Simulation summary

gaseous Sn(OH)(OiPr), name: hydroxo(isopropoxo)tin by G0W0@ωB97X-D3(BJ)//ωB97X-D3(BJ) (remark: not checked against measurements) => electron binding energy of occupied level 8, numbered downward from the highest with degenerate levels taken together 13.8 eV, electron binding energy of occupied level 9, numbered downward from the highest with degenerate levels taken together 13.9 eV, electron binding energy of occupied level 10, numbered downward from the highest with degenerate levels taken together 14.7 eV, electron binding energy of occupied level 11, numbered downward from the highest with degenerate levels taken together 15.3 eV, electron binding energy of occupied level 12, numbered downward from the highest with degenerate levels taken together 16.1 eV, electron binding energy of occupied level 13, numbered downward from the highest with degenerate levels taken together 17.0 eV
gaseous InHBr2, name: dibromohydridoindium by G0W0@ωB97X-D3(BJ)//ωB97X-D3(BJ) (remark: not checked against measurements) => electron binding energy of occupied level 8, numbered downward from the highest with degenerate levels taken together 26.0 eV